DFT results

alpha-GaN, Be_{Ga}–Fᵢ center, charge 0, atom: Be with 1 F at 1.62 Å and 3 N at 1.72 to 1.79 Å, part of the defect / r²SCAN ΔSCF (remark: such values missed their lab check, which had only other elements; functionals differ on Be's initial-state shifts) / Be 1s initial-state CLS vs. Be_Ga (q = -1) 0.61 eV / final-state screening term in ΔE_B(Be 1s) relative to Be_Ga(q = -1) 0.22 eV